Computed values

Q: What does rev-vdW-DF2 give for the band of the antisymmetric Si-O stretch of O bonded to two Si and Y (one mode per cell) at the reacting site before the step Y-O-H* + HfCl4 → Y-O-HfCl3* + HCl (earlier: YCp3 binds at O-H and loses Cp as CpH, then H2O replaces the grafted group's Cp with OH, releasing CpH (twice)) on SiO2(101) (α-cristobalite, 4.9 single silanols/nm²) (in-plane cell area of 1.6 nm²) (remark: such values missed their lab check in r2SCAN+rVV10; one OH had gained or lost an atom beforehand, which the equation doesn't show)?
A: The harmonic frequency is 1021 1/cm.